DFT results

An In atom (bonded to 5 O; 2.91 Å from the defect) at interstitial H (charge -1; as H on metal; nearest metals Zn at 1.7 Å, In at 1.9 Å, Zn at 2.5 Å, In at 2.9 Å and Zn at 3.2 Å) in amorphous indium gallium zinc oxide with an atomic ratio of In:Ga:Zn = 1:1:4 was studied in DFT (r2SCAN) (remark: not checked against measurements; a learned potential made the glass; usually not the lowest form at this charge; without the cell's charged background, about 0.2 eV higher per unit of positive charge; with the core hole its sign may differ), where its initial-state In 1s binding-energy shift (relative to its element's mean in the defect-free film) equals -0.10 eV and its initial-state In 1s binding-energy shift (relative to the same atom without the defect) equals 0.14 eV.

a perovskite SrHfO3 supercell of 8 formula units with 1 Hf replaced by Y and 1 H added interstitially (lowest-energy configuration found, zero stress, space group P1, pseudocubic axes a ≤ b ≤ c, single-domain response at 0 K and constant strain) was studied in DFT-PBEsol (remark: the same calculation in r2SCAN+rVV10 missed its lab check; the cell is polar, so this may be a frozen ferroelectric's response), where its lowest principal static permittivity equals 25.7, its middle principal static permittivity equals 30.5 and its highest principal static permittivity equals 38.2.

Within hybrid DFT (HSE06), a MIM capacitor stack with an amorphous ZrO2 dielectric and Pt(111) electrodes (interface-1) (remark: one small model of the interface; run without spin; this method failed its lab check on electron barriers) is found to have a hole barrier from the Fermi level to the oxide's VBM of 2.14 eV.

Within hybrid DFT (HSE06), a Ge vacancy next to an interstitial H atom (V_Ge–H_i) in diamond-cubic germanium (space group Fd-3m) (total spin moment of 1 μB in the 0 charge state and 0 μB in the -1 charge state) (remark: the spin is unsure; from an extrapolated curve; such barriers missed their lab check, and real ones can be far lower) is found to have a classical capture barrier from the configuration-coordinate curves (hole capture at charge -1) of 0.04 eV.

The etch reaction Ir(s) + 2 HCl(g) + 2 PMe3(g) → IrCl2(PMe3)2(g) + H2(g) of Ir(s) (space group Fm-3m) was studied in RPBE//r2SCAN+rVV10 (remark: only r2SCAN+rVV10 has a lab check's verdict), where its overall reaction energy per atom removed equals -0.72 eV.

The band of the symmetric C-H stretch of CH3 bonded to N (2 modes per cell) at the reacting site after the step O-H* + SiMe2(NMe2)2 → O-SiMe2(NMe2)* + HNMe2 on α-cristobalite SiO2(101) surface with 4.9 single silanol groups per nm² (1.6 nm² supercell) was studied in rev-vdW-DF2 (remark: such values missed their lab check in r2SCAN+rVV10; the product may have lower forms), where its harmonic wavenumber (intensity-weighted mean) equals 2896 cm-1.

an isolated pair of neutral Ca and Ni atoms (lowest electronic state found, classical scattering by the repulsive part of the potential, by centre-of-mass energy) was studied in scalar-relativistic ωB97M-V (remark: not checked against measurements), where its momentum-transfer cross section (at 100 eV) equals 3.01 Å², its momentum-transfer cross section (at 300 eV) equals 1.83 Å², its momentum-transfer cross section (at 1000 eV) equals 0.998 Å² and its momentum-transfer cross section (at 3000 eV) equals 0.495 Å².

Within rev-vdW-DF2, the reaction Ni(Cp)* + H* → Ni* + CpH* on Si-terminated NiSi2(111) (remark: the saddle is only one stage's, and another may be higher; DFT didn't follow the whole path) is found to have a Ni-C distance in the transition state (breaking bond) of 2.31 Å, a C-H distance in the transition state (forming bond) of 1.10 Å, a magnitude of the transition state's imaginary frequency (rigid slab) of 112 cm-1, a net Bader charge on the adsorbate in the transition state of -1.10 e and a zero-point correction to the forward barrier of 0.07 eV.

Vanadium incorporated on the Hf sublattice in monoclinic hafnium oxide (space group P21/c) (global-minimum configuration found for each charge state) was studied in hybrid DFT (HSE06) (remark: not checked against measurements), where its change in formation energy at a hydrostatic volume change of -1.5% (charge +1, Fermi level at the valence band top) equals -91 meV, its change in formation energy at a hydrostatic volume change of +1.5% (charge +1, Fermi level at the valence band top) equals 53 meV, its change in formation energy at -2% biaxial strain in the (001) plane (charge +1, Fermi level at the valence band top) equals -522 meV, its change in formation energy at +2% biaxial strain in the (001) plane (charge +1, Fermi level at the valence band top) equals 288 meV, its change in formation energy at -1% strain under uniaxial stress along [100] (charge +1, Fermi level at the valence band top) equals -75 meV and its change in formation energy at +1% strain under uniaxial stress along [100] (charge +1, Fermi level at the valence band top) equals 70 meV.

The bound Cl–vacancy pair, with the vacancy on the Sc site, in scandium trialuminide (space group Pm-3m) (relative to the defect-free crystal, Cl adjacent to 12 Al, HCl as Cl source and H2 as by-product, pure Sc as reservoir for the removed Sc) was studied in PBEsol on rescaled r2SCAN geometries (remark: not checked against measurements), where its solution energy (without zero-point energy) equals 3.65 eV and its solution energy (with zero-point energy from r2SCAN) equals 3.63 eV.

gaseous GaMeI (name: iodo(methyl)gallium) was studied in binary-encounter-Bethe (BEB) theory on Hartree-Fock orbitals with an ωB97M-V threshold (remark: not checked against measurements), where its peak total electron-impact ionization cross section equals 11.6 Å² and its electron energy at the peak of the ionization cross section equals 60 eV.

a threefold-coordinated N with a dangling bond (bonded to three Ga) near Si3N4/GaN interfaces on polar GaN faces (0.8 Å into the GaN from interface 2, the N face, (000-1), of GaN against Si3N4, total charge 0, reaction: N-H + H′2 → N-H′ + HH′) was studied in r2SCAN + harmonic transition-state theory (remark: one path at one site in one model; more than one step, with one saddle converged; only H's modes are counted; no tunnelling; not checked against measurements), where its kinetic isotope effect on the forward rate, hydrogen over deuterium (at 125 °C) equals 4.1, its kinetic isotope effect on the forward rate, hydrogen over deuterium (at 400 °C) equals 2.4, its kinetic isotope effect on the reverse rate, hydrogen over deuterium (at 125 °C) equals 4.1 and its kinetic isotope effect on the reverse rate, hydrogen over deuterium (at 400 °C) equals 2.4.

Within DFT (r2SCAN), a Zn atom (bonded to 4 O; to 5 O without the defect; 3.59 Å from the defect) at interstitial H (charge -1; as a hydroxyl; nearest metals Zn at 2.4 Å, Zn at 2.4 Å, Zn at 2.5 Å, In at 2.7 Å and In at 3.0 Å) in a-InZnO (In:Zn = 1:1) (remark: not checked against measurements; a learned potential made the glass; it may ionize in a larger cell; metals trap two of the electrons, and in HSE06 such forms are almost never as stable as charge +1; without the cell's charged background, about 0.2 eV higher per unit of positive charge; with the core hole its sign may differ) is found to have an initial-state Zn 1s binding-energy shift (relative to its element's mean in the defect-free film) of 0.23 eV and an initial-state Zn 1s binding-energy shift (relative to the same atom without the defect) of 0.46 eV.

the gas-phase dissociative electron attachment e⁻ + nPrNH2 → NH2CH2CH2⁻ + CH3 (parent molecule: propylamine) was studied in PBE0-D3(BJ)//ωB97X-D3(BJ) (remark: not checked against measurements), where its thermochemical threshold energy at 0 K equals 3.57 eV.

Within DFT-PBEsol, wurtzite ZnO with 25% Be on the cation sublattice ((0001) film, -1% epitaxial strain, one Zn36Be12O48 SQS supercell, single-domain state) (remark: not checked against measurements) is found to have a piezoelectric constant e33 of 0.87 C/m², a piezoelectric constant e31 of -0.67 C/m², a piezoelectric constant e15 of -0.47 C/m² and a piezoelectric constant e31,f of a clamped film of -1.05 C/m².

Within harmonic transition-state theory on rev-vdW-DF2, the reaction Mo((CH3)3CN)2(N(CH3)2)2* → Mo((CH3)3CN)(N(CH3)2)2* + (CH3)3CN* on Mo(110) precovered with 3.4 C2H5 per nm² (1.75 nm² surface supercell) (remark: this method missed its lab check on clean surfaces' barriers; the layer rearranges into a higher form than its reference, and a lower one may exist; may be too fast, as any rise to the separated fragments isn't counted) is found to have a log10 of the forward rate constant in s⁻¹ (200 °C) of 6.5, a log10 of the forward rate constant in s⁻¹ (300 °C) of 7.8 and a log10 of the forward rate constant in s⁻¹ (400 °C) of 8.6.

Within LDA on PBEsol geometries, silicon atoms randomly occupying titanium lattice sites in titanium monosilicide (space group Pnma) (Ti-site fraction 12%, overall site fraction 6.2/100) (remark: many defects may have changed form on relaxing) is found to have a density of states at the Fermi level of 0.46 states/(eV atom).

Within HSE06 on r2SCAN geometries, an extra Fe atom in amorphous SiO2 (charge -1, Fermi level at mid-gap, mean over cells' lowest sites) (remark: not checked against measurements; a learned potential made the glass) is found to have a solution energy (against a free Fe atom) of 1.73 eV.

a (111)-oriented nickel monosilicide surface (space group Pnma) (outer planes as cut: Si/Ni/Si2/Ni at depths of 0.0/0.2/0.4/0.6 Å, axes: 5.2 × 3.4 × 5.6 Å) was studied in optB88-vdW//rev-vdW-DF2 (remark: not checked against measurements), where its surface energy (at mid-range chemical potentials) equals 1.66 J/m².

interstitial Ru in a-SiCN:H with 39 at.% H (net charge 0, mean of per-cell minimum-energy sites) was studied in DFT (r2SCAN) (remark: the glass is a bond-switching model), where its Bader charge of Ru equals -0.34 e and its net spin moment equals 0 μB.

Within r2SCAN ΔSCF, an In atom (with a share of the trapped electrons; neighbours O at 2.13 and 2.42 Å; nearest metal Zn at 3.34 Å; 2.55 Å from the defect) at interstitial H (charge -1; as a hydroxyl; nearest metals Zn at 2.4 Å, In at 2.6 Å, In at 2.6 Å, In at 2.9 Å and Zn at 3.2 Å) in low-density non-crystalline InGaZnO4 (mass density 4.75 g/cm³) (remark: not checked against measurements; a learned potential made the glass; it may ionize in a larger cell; metals trap two of the electrons, and in HSE06 such forms are almost never as stable as charge +1; without the cell's charged background, about 0.2 eV higher per unit of positive charge) is found to have a core-level In 3d binding-energy shift (relative to its element's mean in the defect-free film) of -0.56 eV.

wurtzite AlN with Sc on 50% of the cation sites ((0001) film at +1% biaxial strain, one quasi-random Al24Sc24N48 cell, uniform polarization reversal through the layered hexagonal structure) was studied in DFT (r2SCAN) (remark: not checked against measurements), where its switching barrier equals 59.7 meV per formula unit and its energy of the reversed state relative to the start, with the dopants left in place equals 1.9 meV per formula unit.

Within LAK on r2SCAN geometries, an O atom (bonded to 2 In and 1 Ga at 1.88 to 2.16 Å) in amorphous indium gallium zinc oxide with an atomic ratio of In:Ga:Zn = 1:1:2 (pristine, quenched model 3) (remark: such values missed their lab check; a learned potential made the glass) is found to have a quadrupole coupling C_Q of ¹⁷O of 3.04 MHz.

the aqueous cleavage of the Si-Cl bond of Si(OSiH3)(OH)2-Cl (a cluster model of SiO2 with leftover Cl) by water (extra explicit H2O: 3, medium: pure water, path: associative, not the lowest found) was studied in ωB97M-V/SMD//B3LYP-D4 (remark: this method missed its lab check), where its Gibbs energy barrier at 25 °C (largest rise from the reactants or any minimum reached first) equals 40.2 kJ/mol.